Calculated properties

* Sr2TiSnO6 (space group I4/m, #87), biaxial ε_∥ = +1.2%, (001) plane: PBE (remark: doubtful) hole mass (harmonic mean over directions) 1.656 m_e
* zinc-blende Si0.5Ge0.5, +1% strain applied along the [111] axis: GFN1-xTB (tight binding) hole mass (harmonic mean over directions) 0.207 m_e, energy relative to the unstrained cell 0.778 meV/atom, uniaxial stress, positive in tension 1.177 GPa